Calculated properties

crystal  symmetry  theory  remark  energy of mixing from Pb3TeO4Br2 and Sn3TeO4Br2 in the Amm2 structure [meV/atom]
SnPb₂TeO₄Br₂  Amm2  MS2  doubtful: it includes the strain energy of another functional's geometry  -23.31